{"compound": "CaO2", "space_group": "C2/c", "system": "Y substituting for Ca, 12.5% Y", "method": "DD-r2SCANH", "remark": "doubtful", "theoretical widest gap in the density of states around EF [eV]": 2.234}
{"compound": "wurtzite zinc monoselenide", "space_group": "P6_3mc, #186", "system": "substitutional boron impurity at the zinc site, 1 in every 18 substituted", "method": "HSE06", "theoretical widest gap in the density of states around EF [eV]": 2.279, "theoretical gap between the highest occupied and lowest unoccupied levels [eV]": 0.000, "experimental value": "undoped ZnSe (wurtzite, P63mc): band gap = 2.8 eV (300 K, direct)"}
{"compound": "InAlB2P4", "space_group": "Pmm2", "system": "neutral point defect V_P (site 1 of 3), 32-atom cell", "method": "HLE17", "theoretical widest gap in the density of states around EF [eV]": 0.226, "theoretical gap between the highest occupied and lowest unoccupied levels [eV]": 0.000}
{"compound": "NbGaF6", "space_group": "R-3", "system": "neutral Ga vacancy, 32-atom cell", "method": "PBEsol", "remark": "doubtful", "theoretical widest gap in the density of states around EF [eV]": 2.811}
{"compound": "Rb2CdZnF6", "space_group": "Fm-3m", "method": "PBEsol+D3(BJ)", "theoretical widest gap in the density of states around EF [eV]": 3.544, "theoretical gap between the highest occupied and lowest unoccupied levels [eV]": 3.544}
{"compound": "Bi2Se2Te", "system": "point defect S_Se (3-fold site) in a sheet, 25% S", "method": "HSE06", "theoretical widest gap in the density of states around EF [eV]": 1.438, "theoretical gap between the highest occupied and lowest unoccupied levels [eV]": 1.438}
{"compound": "MgCd2Zn2O5", "space_group": "I-4m2", "method": "HSE06", "theoretical widest gap in the density of states around EF [eV]": 1.948, "theoretical gap between the highest occupied and lowest unoccupied levels [eV]": 1.948}
{"compound": "Si (elemental silicon)", "space_group": "P2221", "method": "HSE06", "theoretical widest gap in the density of states around EF [eV]": 1.439, "theoretical gap between the highest occupied and lowest unoccupied levels [eV]": 1.439, "experimental value": "Si (adamantine, Fd-3m): band gap = 1.12 eV (300 K)"}